First-principles data

Within rev-vdW-DF2, N2H4 adsorbed on Mo(110) precovered with 1.1 PhEt per nm² (1.75 nm² cell, PhEt: ethylbenzene) (remark: this method missed its lab check on clean surfaces; the clean surface's cell may differ in width) is found to have a change in adsorption energy from the clean surface (positive if weaker) of 0.19 eV.
the reaction Rh(acac)(cod)(g) + 1/18 (CH3)3CNH2(g) → Rh(s) + 25/18 CH3CCH(g) + CH2CO(g) + 3 C2H4(g) + 1/18 HCN(g) + CO(g) (acac: acetylacetonate, cod: 1,5-cyclooctadiene) was studied in ωB97M(2) with measured sublimation enthalpies (remark: the same calculation in ωB97M-V missed its lab check), where its reaction enthalpy at 298 K equals 5.95 eV.
a shorted TaN/Hf0.5Zr0.5O2/TaN ferroelectric capacitor (Pca21 film, all layers (001)-oriented) (8 cation planes thick, ordered alloy, rock-salt TaN strained to fit the film, abrupt single-domain model, polarization counted from cubic fluorite, at the interface that the polarization points away from) was studied in r2SCAN+rVV10 (remark: not checked against measurements; the electrode is strained by up to 6.9%; the film reconstructed here), where its areal density of contacts from the film's O to the electrode's Ta equals 9.5 per nm², its shortest length of contacts from the film's O to the electrode's Ta equals 2.02 Å, its mean length of contacts from the film's O to the electrode's Ta equals 2.06 Å, its areal density of contacts from the film's Hf to the electrode's N equals 3.8 per nm², its shortest length of contacts from the film's Hf to the electrode's N equals 2.18 Å and its mean length of contacts from the film's Hf to the electrode's N equals 2.53 Å.
cation–anion codoped Pca2₁ ZrO2 (Ga on 3.12% of cation sites, F on 1.56% of anion sites) (fully relaxed (zero stress), one Zr31GaO63F SQS realization, single ferroelectric domain, Voigt axes 1 ∥ long lattice vector and 3 ∥ P counted from fluorite) was studied in HSE06 hybrid DFT (remark: not checked against measurements), where its piezoelectric constant e33 equals -1.45 C/m², its piezoelectric constant e31 equals -2.20 C/m², its piezoelectric constant e32 equals -1.81 C/m², its piezoelectric constant e15 equals -0.39 C/m² and its piezoelectric constant e24 equals 0.66 C/m².